Computed values

When I substituting for S (site 4 of 4) in TaPt3S4Se4 in P3m1 (1 in 12) is calculated with MS1, the N(E) within ~0.4 eV of EF is 0.183 states/eV per atom.